Relaxed structures from a DFT study of interstitial H near the interface of SiO2 on the polar faces of 4H-SiC (model 3)

They can include metastable forms and reference structures, such as a clean host or a free molecule. Learned potentials proposed many of the starting structures, and made any amorphous part.

A periodic cell (C182H17O124Si238, net moment 1 μB), relaxed in HSE06:
561
Lattice="10.6704 11.089 0 -11.524 11.089 0 -0.2774 0.1456 26.3739" pbc="T T T"
C 4.119 4.495 0.611
C 3.276 7.486 0.6
C 3.688 15.583 0.613
C 2.845 18.572 0.593
C -0.971 3.014 0.735
C 1.152 5.222 0.749
C -5.592 9.644 0.686
C 5.508 9.647 0.687
C -3.494 11.877 0.68
C 7.604 11.879 0.678
C -6.497 12.614 0.706
C 4.6 12.616 0.708
C -1.396 14.102 0.739
C -4.391 14.854 0.684
C 6.702 14.853 0.685
C 0.036 0.055 0.753
C 1.955 2.183 0.751
C -1.805 5.969 0.795
C -4.79 6.709 0.768
C 6.311 6.711 0.768
C 0.332 8.174 0.795
C -2.588 8.98 0.819
C 8.511 8.984 0.823
C -8.688 10.412 0.836
C 2.409 10.414 0.835
C -0.391 11.144 0.753
C 1.527 13.273 0.755
C 0.724 16.31 0.755
C -2.229 17.056 0.803
C -0.096 19.262 0.8
Si -7.812 13.84 1.24
Si 3.283 13.84 1.246
Si 0.724 3.498 1.34
Si -2.253 4.244 1.325
Si 2.864 5.74 1.269
Si -6.09 7.94 1.308
Si 5.012 7.943 1.309
Si -6.913 10.884 1.287
Si 4.184 10.886 1.287
Si -1.755 12.354 1.283
Si 9.342 12.354 1.281
Si -4.789 13.116 1.315
Si 6.307 13.117 1.317
Si 0.297 14.587 1.347
Si -2.677 15.332 1.329
Si -5.678 16.071 1.308
Si 5.416 16.071 1.31
Si 2.435 16.829 1.273
Si -0.108 6.457 1.369
Si -3.073 7.205 1.352
Si 2.027 8.661 1.377
Si -0.871 9.447 1.41
Si -3.924 10.182 1.373
Si 7.174 10.186 1.375
Si -0.534 17.546 1.378
Si -3.496 18.296 1.352
Si 1.6 19.748 1.378
Si -1.296 20.536 1.415
Si -9.901 11.634 1.625
Si 1.196 11.635 1.626
C 0.744 3.498 3.23
C -2.246 4.237 3.217
C 2.883 5.731 3.176
C -3.085 7.216 3.234
C -6.091 7.941 3.203
C 5.009 7.943 3.201
C -3.934 10.162 3.244
C 7.165 10.165 3.244
C -6.93 10.886 3.199
C 4.166 10.889 3.2
C -1.797 12.365 3.205
C 9.3 12.365 3.202
C -4.798 13.11 3.202
C 6.298 13.111 3.204
C -7.804 13.849 3.164
C 3.293 13.85 3.171
C 0.318 14.588 3.237
C -2.671 15.325 3.22
C -5.666 16.069 3.194
C 5.428 16.069 3.198
C 2.456 16.82 3.183
C -3.508 18.307 3.233
C -0.101 6.46 3.251
C 2.038 8.669 3.26
C -0.923 9.427 3.284
C -0.526 17.549 3.259
C 1.611 19.755 3.264
C -1.348 20.516 3.289
C -9.912 11.631 3.413
C 1.185 11.634 3.415
Si 2.456 4.001 3.822
Si -3.524 5.475 3.839
Si 4.582 6.216 3.826
Si 6.724 8.434 3.847
Si -5.226 11.387 3.848
Si 5.871 11.388 3.85
Si -3.087 13.598 3.839
Si 8.01 13.599 3.838
Si -6.089 14.344 3.816
Si 5.007 14.345 3.822
Si 2.03 15.091 3.832
Si -3.948 16.565 3.834
Si 4.154 17.305 3.835
Si 0.308 1.792 3.903
Si -0.536 4.737 3.857
Si 1.607 6.946 3.864
Si -1.376 7.698 3.876
Si -4.378 8.432 3.85
Si -7.357 9.169 3.863
Si 3.741 9.171 3.859
Si 0.763 9.888 3.943
Si -2.221 10.653 3.874
Si 8.878 10.654 3.875
Si -8.182 12.135 3.882
Si 2.915 12.138 3.888
Si -0.118 12.883 3.91
Si -0.961 15.825 3.864
Si 1.182 18.033 3.874
Si -1.799 18.786 3.882
Si 0.34 20.975 3.947
C 2.461 3.999 5.721
C -0.526 4.74 5.748
C -3.521 5.476 5.734
C 4.587 6.218 5.718
C -4.378 8.428 5.742
C 6.725 8.43 5.735
C -5.226 11.383 5.741
C 5.872 11.384 5.742
C -3.09 13.601 5.736
C 8.009 13.602 5.736
C -6.083 14.345 5.713
C 5.014 14.345 5.72
C 2.034 15.09 5.734
C -3.943 16.566 5.726
C 4.159 17.306 5.73
C 0.319 1.785 5.779
C 1.609 6.954 5.752
C -1.382 7.699 5.763
C -7.359 9.173 5.757
C 3.738 9.175 5.751
C 0.755 9.905 5.811
C -2.231 10.648 5.765
C 8.868 10.649 5.766
C -8.197 12.129 5.764
C 2.901 12.134 5.773
C -0.108 12.877 5.788
C -0.953 15.829 5.756
C 1.184 18.04 5.765
C -1.804 18.785 5.77
C 0.333 20.99 5.819
Si -4.803 13.111 6.348
Si 6.296 13.112 6.349
Si -5.653 16.075 6.331
Si 5.438 16.072 6.348
Si 0.757 3.51 6.37
Si -2.233 4.244 6.356
Si 2.887 5.722 6.356
Si -0.1 6.47 6.373
Si -3.091 7.201 6.366
Si -6.085 7.936 6.371
Si 5.019 7.938 6.354
Si 2.035 8.674 6.394
Si -0.956 9.416 6.41
Si -3.943 10.148 6.37
Si 7.156 10.149 6.368
Si -6.927 10.893 6.382
Si 4.17 10.893 6.383
Si -9.914 11.642 6.402
Si 1.183 11.643 6.404
Si -1.813 12.374 6.383
Si 9.286 12.375 6.383
Si -7.786 13.856 6.352
Si 3.314 13.863 6.369
Si 0.33 14.603 6.385
Si -2.661 15.333 6.355
Si 2.46 16.809 6.375
Si -0.523 17.554 6.388
Si -3.516 18.29 6.363
Si 1.614 19.758 6.41
Si -1.381 20.505 6.412
C -2.221 4.249 8.237
C 2.884 5.726 8.246
C -3.083 7.204 8.249
C 5.021 7.938 8.235
C -4.807 13.108 8.231
C 6.294 13.109 8.23
C -7.795 13.849 8.225
C 3.307 13.861 8.249
C -2.653 15.337 8.236
C -5.651 16.077 8.209
C 5.437 16.074 8.234
C -3.51 18.292 8.247
C 0.762 3.505 8.253
C -0.096 6.484 8.257
C -6.088 7.934 8.258
C 2.027 8.684 8.275
C -0.953 9.421 8.3
C -3.942 10.14 8.257
C 7.158 10.141 8.254
C -6.936 10.891 8.264
C 4.162 10.89 8.265
C -9.919 11.643 8.296
C 1.178 11.643 8.299
C -1.809 12.369 8.257
C 9.292 12.372 8.258
C 0.335 14.602 8.273
C 2.456 16.812 8.264
C -0.517 17.564 8.277
C 1.608 19.763 8.298
C -1.379 20.509 8.3
Si -3.937 3.755 8.833
Si -4.369 14.843 8.83
Si -7.352 15.559 8.828
Si 2.041 2.284 8.913
Si -0.944 3.006 8.876
Si 1.159 5.233 8.864
Si -1.795 5.982 8.878
Si -4.789 6.712 8.863
Si 6.307 6.711 8.857
Si 3.315 7.467 8.867
Si 0.331 8.197 8.938
Si -2.655 8.916 8.918
Si -5.654 9.658 8.884
Si 5.447 9.656 8.881
Si -8.64 10.402 8.916
Si 2.456 10.4 8.918
Si -0.536 11.147 8.929
Si 10.563 11.146 8.927
Si -3.518 11.871 8.859
Si 7.583 11.872 8.854
Si -6.525 12.625 8.871
Si 4.576 12.624 8.869
Si 1.614 13.372 8.918
Si -1.378 14.092 8.871
Si 3.727 15.577 8.885
Si 0.753 16.328 8.91
Si -2.225 17.069 8.877
Si 2.88 18.526 8.919
Si -0.098 19.284 8.943
Si -3.081 20.003 8.916
C -3.927 3.759 10.695
C 1.148 5.236 10.748
C -4.78 6.717 10.738
C -3.526 11.86 10.729
C 7.577 11.862 10.721
C -1.379 14.082 10.748
C -4.368 14.847 10.694
C -7.351 15.546 10.7
C -5.212 17.801 10.738
C -0.115 0.065 10.835
C -0.933 2.999 10.76
C -1.771 5.989 10.765
C 3.311 7.479 10.756
C -2.643 8.907 10.829
C 5.444 9.646 10.768
C -5.66 9.653 10.768
C -8.646 10.406 10.809
C 2.452 10.399 10.818
C -0.543 11.155 10.838
C -6.541 12.629 10.758
C 4.566 12.622 10.751
C -9.479 13.381 10.828
C 1.617 13.378 10.824
C 3.719 15.577 10.776
C 0.747 16.331 10.807
C -2.21 17.074 10.761
C 2.871 18.52 10.825
C -3.072 19.992 10.827
C 0.34 8.211 10.863
C -0.093 19.298 10.86
Si 2.891 5.716 11.146
Si -2.205 4.253 11.312
Si -5.222 4.987 11.296
Si -4.809 13.112 11.274
Si 6.296 13.114 11.268
Si -2.649 15.337 11.3
Si -5.662 16.076 11.299
Si 0.758 3.526 11.432
Si -3.074 7.16 11.427
Si -6.076 7.919 11.383
Si 5.022 7.913 11.391
Si -3.946 10.14 11.381
Si 7.155 10.143 11.374
Si -6.933 10.896 11.393
Si 4.171 10.888 11.389
Si -9.921 11.649 11.438
Si 1.178 11.649 11.435
Si -1.862 12.383 11.422
Si 9.24 12.387 11.413
Si 0.308 14.606 11.405
Si -3.508 18.247 11.432
Si -0.074 6.484 11.466
Si -9.049 8.695 11.484
Si 2.049 8.686 11.505
Si -0.949 9.44 11.511
Si -7.775 13.879 11.48
Si 3.333 13.867 11.465
Si 2.444 16.791 11.468
Si -0.517 17.568 11.458
Si -1.379 20.527 11.506
H 2.781 5.632 12.933
C -2.172 4.267 13.138
C -5.24 4.993 13.109
C -4.817 13.087 13.081
C 6.289 13.097 13.074
C -2.631 15.35 13.12
C -5.717 16.076 13.116
C 7.14 10.123 13.242
C 0.744 3.541 13.335
C -3.073 7.11 13.347
C -6.072 7.884 13.254
C 5.013 7.872 13.274
C -3.962 10.114 13.255
C -6.917 10.891 13.28
C 4.191 10.885 13.275
C -9.927 11.678 13.322
C 1.178 11.684 13.315
C -1.918 12.396 13.347
C 9.18 12.403 13.325
C 0.274 14.615 13.284
C -0.045 6.496 13.389
C -9.018 8.72 13.413
C 3.367 13.875 13.445
C 2.435 16.768 13.425
C -0.496 17.581 13.376
C -3.514 18.197 13.361
C 2.083 8.705 13.466
C -0.946 9.467 13.47
C -7.746 13.887 13.49
C -1.379 20.552 13.464
Si 0.23 1.799 13.838
Si -2.814 2.664 13.839
Si -4.36 8.354 13.829
Si 6.736 8.372 13.835
Si -5.206 11.426 13.766
Si 5.9 11.435 13.756
Si -0.192 12.892 13.834
Si -3.25 13.747 13.844
Si -0.563 4.774 13.908
Si -3.559 5.271 13.866
Si -8.181 12.114 13.935
Si 2.932 12.117 13.916
Si -5.884 14.386 13.886
Si 5.223 14.397 13.873
Si -1.024 15.856 13.88
Si -4.013 16.351 13.867
Si 4.203 17.23 13.852
Si 4.682 6.152 14.01
Si -1.39 7.687 14.001
Si -7.246 9.162 13.953
Si 3.858 9.165 13.976
Si -10.298 9.982 14.05
Si -2.325 10.667 13.99
Si 8.777 10.678 13.98
Si 1.957 15.009 14.029
Si 1.219 18.087 14.026
Si -1.821 18.776 14.004
C 2.865 5.683 14.11
Si 0.799 10.005 14.069
Si 1.583 7.046 14.235
Si 2.381 3.873 14.253
C -3.935 3.736 15.085
C -4.365 14.815 15.085
O 0.011 1.793 15.444
O -5.079 11.651 15.381
O 6.03 11.676 15.367
O -0.338 12.971 15.445
O -0.803 4.857 15.547
O 5.261 6.021 15.54
H -1.433 7.654 15.48
O -4.393 8.248 15.453
O 6.738 8.363 15.46
O 2.992 11.929 15.539
O -1.333 15.93 15.51
O 4.421 17.02 15.463
H -1.835 18.75 15.486
O -6.869 9.137 15.583
O 4.236 9.136 15.61
O -2.647 10.685 15.623
O 8.465 10.723 15.613
O -8.162 11.921 15.562
O -10.089 10.179 15.698
O 0.982 10.289 15.706
O 1.617 14.739 15.66
O 1.346 18.288 15.662
O 2 3.441 15.817
O 1.406 7.407 15.839
H -3.93 3.726 16.169
H -4.358 14.825 16.17
Si -3.994 11.101 16.444
Si 7.125 11.156 16.433
Si -5.547 8.736 16.475
Si 5.585 8.81 16.501
Si 0.582 13.756 16.507
Si 0.889 2.502 16.587
Si -9.162 11.189 16.601
Si 1.953 11.275 16.591
Si -0.526 4.839 17.14
Si 4.824 6.148 17.081
Si -1.022 15.985 17.094
Si 4.277 17.129 17.058
O 3.242 6.045 17.2
Si 1.431 17.852 17.218
Si 1.825 6.774 17.27
O -4.801 9.942 17.26
O 6.312 10.027 17.281
O 1.28 12.565 17.329
O 7.494 12.344 17.445
O -9.971 12.369 17.385
O -0.139 3.315 17.532
O -5.884 7.523 17.487
O -3.625 12.276 17.468
O -0.428 14.535 17.499
O 0.151 16.976 17.483
O 2.743 16.968 17.478
O 0.767 5.643 17.61
O 5.298 7.623 17.561
O -8.361 10.504 17.812
O 2.673 10.523 17.813
O 5.069 15.94 17.79
O -6.06 16.029 17.908
O -1.699 5.546 18.008
O -2.201 16.588 18.031
O 1.394 18.937 18.416
O 1.843 7.756 18.549
Si -3.937 12.753 18.957
Si 7.186 12.771 18.95
O -4.512 14.26 18.981
O 6.614 14.279 19.018
Si 5.291 15.188 19.2
Si -5.801 15.195 19.256
Si -8.514 10.527 19.425
Si 2.57 10.523 19.428
O -1.012 18.733 19.439
Si -1.47 6.274 19.458
O -0.594 7.652 19.463
Si -1.905 17.364 19.452
O 4.041 14.251 19.621
O -5.005 11.773 19.692
O 6.115 11.778 19.666
O -7.06 14.267 19.663
Si 0.489 19.304 19.721
Si 0.9 8.206 19.793
O -9.936 9.825 19.835
O -2.545 12.701 19.783
O 8.576 12.689 19.775
O -7.265 9.621 19.934
O 3.83 9.613 19.907
O 1.158 9.814 19.861
O -2.937 6.666 19.981
O -3.357 17.782 20.005
O -8.461 12.028 20.054
O 2.632 12.02 20.06
O -5.133 5.221 20.332
O -0.706 5.171 20.379
O -5.491 16.26 20.428
O -1.129 16.268 20.374
O 5.848 7.83 20.53
O -5.216 7.871 20.508
Si -4.331 6.549 20.775
Si -7.687 13.261 20.776
Si 3.421 13.26 20.754
Si -4.74 17.636 20.815
Si -6.315 8.932 21.044
Si 4.764 8.925 21.034
O 0.947 18.713 21.169
O 1.306 7.637 21.259
Si -5.251 11.686 21.302
Si 5.859 11.68 21.274
Si -2.48 12.775 21.389
Si 8.632 12.755 21.382
O 5.591 10.148 21.719
O -6.513 12.612 21.683
O 4.604 12.615 21.653
O -1.66 3.154 21.831
Si -0.746 4.475 21.834
O -5.505 10.154 21.751
O -8.608 14.135 21.767
O 2.51 14.135 21.754
O -2.102 14.266 21.831
Si -1.166 15.573 21.829
O 3.784 8.15 22.049
O -1.415 11.738 22.007
O 9.693 11.716 22.002
O -3.931 12.332 21.981
O 7.179 12.31 21.966
O 2.787 5.708 22.108
O -7.272 8.122 22.05
O 2.368 16.784 22.096
O -3.98 6.376 22.349
Si 2.458 7.281 22.337
Si 2.051 18.362 22.3
O 0.698 4.144 22.447
O 0.278 15.217 22.426
O -4.374 17.511 22.388
Si 2.297 4.256 22.633
Si 1.876 15.336 22.621
O -1.468 5.517 22.81
O -1.864 16.625 22.816
O -2.334 9.631 23.277
O 8.77 9.616 23.28
Si -2.856 5.988 23.431
Si 9.505 11.049 23.453
Si -1.596 11.061 23.455
Si -3.25 17.085 23.454
O 2.026 7.593 23.9
O 1.604 18.682 23.862
O -11.221 11.042 24.123
O -0.126 11.051 24.122
O 2.711 4.191 24.212
O 2.276 15.274 24.205
O -2.435 7.272 24.295
O -2.839 18.359 24.339
Si -3.027 8.737 24.433
Si -3.446 19.823 24.445
O -3.374 4.93 24.505
O -4.632 8.629 24.537
O 6.473 8.628 24.543
O -2.505 11.91 24.474
O 8.593 11.904 24.465
O -3.767 16.003 24.504
O -6.247 15.211 24.622
O 4.834 15.188 24.628
O -7.125 9.099 24.698
O 3.979 9.101 24.702
O -5.145 11.106 24.686
O 5.955 11.107 24.683
O -4.379 13.519 24.678
O 6.731 13.523 24.675
O 4.087 6.4 24.775
O 3.651 17.48 24.771
Si 3.918 4.818 25.118
Si -7.921 7.722 25.057
Si 3.185 7.727 25.075
Si 3.481 15.899 25.117
Si -5.707 9.673 25.207
Si 5.397 9.674 25.209
Si -3.936 12.08 25.203
Si 7.165 12.081 25.199
Si -4.768 14.965 25.207
Si 6.319 14.961 25.208
Si -10.702 11.486 25.575
Si 0.395 11.491 25.575
O 1.365 1.966 25.726
O 0.937 13.06 25.729
O -2.544 9.412 25.81
O 8.553 9.427 25.815
O -9.355 10.554 25.803
O 1.742 10.559 25.802
H -1.216 3.182 26.011
H 0.821 5.36 26.025
H -5.05 6.856 26.048
H 6.052 6.859 26.048
H -6.765 12.742 25.982
H 4.329 12.746 25.984
H -1.638 14.271 26.015
H 0.392 16.449 26.032
H -2.054 6.133 26.08
H 0.054 8.332 26.072
H -2.471 17.22 26.089
H -0.375 19.417 26.078
